Task: estimate the PET-OMAD-S (machine-learned potential) result for In5Ga2Sb3As4 in R3m.
Answer: volume 29 Å³/atom

Task: estimate the r²SCAN+D3(BJ) result for YSeCl in Pmmn.
Answer: volume 29 Å³/atom

Task: estimate the r²SCAN result for gallium orthovanadate in I-4 (at a pressure of 6 GPa).
Answer: volume 13 Å³/atom

Task: estimate the HSE result for NbRuIr in P63/mmc.
Answer: volume 15 Å³/atom

Task: estimate the HSE result for Sn2Ta3SbO12 in P1.
Answer: volume 13 Å³/atom

Q: What does HSE give for SrN3Cl in P21/m?
A: The volume is 17 Å³/atom.

Q: What does r²SCAN give for Sc3S4 in I4/mmm ((100) plane strained biaxially by -0.8%)?
A: The volume is 19 Å³/atom.

Task: estimate the HSE12 result for ordered Cs0.5K0.5Br in R-3m.
Answer: volume 43 Å³/atom

Task: estimate the r²SCAN result for Rb2Zn2OSe2 in C2/m (uniaxial [100] strain of -2%).
Answer: volume 24 Å³/atom

Task: estimate the PET-MAD-S 1.6 (machine-learned potential) result for Ba2NF in R-3m (+1.6% biaxial strain in the (0001) plane).
Answer: volume 24 Å³/atom

Q: What does vdW-DF3-opt1 give for XeF2 in I4/mmm (at 4 GPa)?
A: The volume is 17 Å³/atom.

Task: estimate the rev-vdW-DF2 result for Sc2Al3AgSe8 in Imm2.
Answer: volume 24 Å³/atom